Compound, Space group, System, Method, Remark, Result
orthorhombic Ba₂Cu₄GeSb₃, "C222, no. 21", "substitutional As on the Sb site (4-fold site), 1 of 9 replaced", HSE06, -, average DOS within approximately ±0.4 eV of the Fermi level 0.288 states/eV per atom
cubic Pb₃SnO, "Pm3̄m, no. 221", -, LDA, -, average DOS within approximately ±0.4 eV of the Fermi level 0.293 states/eV per atom; maximum zone-centre phonon frequency ω_max of the modelled cell 170.5 cm-1
monoclinic Hf₂TiSe₆, "C2/m, no. 12", -, rev-vdW-DF2, -, heat of formation -1.27 eV/atom
trigonal Pt₇Ni₂ (112̄0) surface, "P3̄1m, no. 162", slab thickness = 4.7 Å, PBEsol, -, average DOS within approximately ±0.2 eV of the Fermi level 1.607 states/eV per atom; spin polarization near the Fermi level -19.57 %; largest on-site spin moment 0.644 μB
Ag2InGaSe2Te2, C2, "(100) surface, 6.2 Å film", HSE06, "doubtful: the cells may differ in a second way, such as a distortion that only some of them made, so their differences needn't come from the stated change", specific surface energy 0.46 J/m²
hexagonal Zr₆SiSb₂ (101̄0) surface, "P6̄2m, no. 189", slab thickness = 19.5 Å, PBEsol, -, average DOS within approximately ±0.2 eV of the Fermi level 0.656 states/eV per atom
orthorhombic YB₂C (010) surface, "Pbam, no. 55", slab thickness = 6.8 Å, r²SCAN, -, mean nearest-neighbour distance 1.773 Å; extent of the slab's atomic coordinates along the surface normal 5.943 Å; min. internuclear distance 1.447 Å
rhombohedral ScAlInGaO₆, "R3, no. 146", -, PBEsol, -, Debye temperature (elastic) 610.4 K
trigonal HfTiInN (112̄0) surface, "P3̄m1, no. 164", slab thickness = 7.9 Å, PBEsol, -, specific surface energy 1.98 J/m²
tetragonal Zr₂Zn₃, "P4/mbm, no. 127", -, r²SCAN, -, average DOS within approximately ±0.4 eV of the Fermi level 0.431 states/eV per atom
tetragonal ZrTi₃Au₄, "P4mm, no. 99", "substitutional Hf on the Zr site, 1 of 4 replaced", HSE06, -, average DOS within approximately ±0.4 eV of the Fermi level 0.398 states/eV per atom
rhombohedral ZnIn₂SnO₆, "R3, no. 146", "substitutional Ge on the Sn site, 1 of 7 replaced", LDA, doubtful: it includes the strain energy of another functional's geometry, substitution energy E_sub -0.33 eV
orthorhombic BiF₂Cl (001) surface, "Cmcm, no. 63", slab thickness = 14.3 Å, r²SCAN, -, E_vac − E_VBM 8.23 eV
WRh3, P63/mmc, "Mg substituting for W, 1 in 6", r2SCAN+SOC, -, substitution energy E_sub -0.33 eV
Cd2STe, P3m1, "neutral Te interstitial, 36-atom cell, from the pure elements", PBEsol, -, defect formation enthalpy ΔH_f 1.41 eV
tetragonal InGa₂P₃, "P4̄m2, no. 115", "neutral In vacancy, 24-atom simulation cell", r2SCAN+D4, "doubtful: the moment doesn't fit the electron count, so bands are partly filled on this k-mesh", total magnetic moment per cell 1.274 μB; largest on-site spin moment 0.192 μB
tetragonal KSb₄F₁₃, "I4̄, no. 82", "neutral Sb vacancy, 36-atom supercell, referenced to the pure elements", PBEsol, -, defect formation enthalpy ΔH_f 4.50 eV
tetragonal AgAl₄, "I4/mmm, no. 139", -, r²SCAN, -, volume per atom 16.1 Å³/atom
trigonal Nb₂W₂STe₇, "P3m1, no. 156", -, rVV10, -, average DOS within approximately ±0.4 eV of the Fermi level 0.526 states/eV per atom
Hf₄Fe, -, "(100) slab, thickness ≈ 12 Å, Sc substituted for the outermost Hf", HSE06, -, electron work function 3.43 eV
cubic LaPd₇, "Fm3̄m, no. 225", -, HISS, -, average DOS within approximately ±0.4 eV of the Fermi level 0.545 states/eV per atom
monoclinic GaAlTe₃, "Cc, no. 9", -, r²SCAN, -, heat of formation -0.47 eV/atom
trigonal Zr₆SnBi₂, "P31m, no. 157", -, MS1, -, average DOS within approximately ±0.4 eV of the Fermi level 0.665 states/eV per atom
monoclinic RhPt₂Cu₈ (001) surface, "C2/m, no. 12", slab thickness = 11.1 Å, r²SCAN, -, average DOS within approximately ±0.2 eV of the Fermi level 0.459 states/eV per atom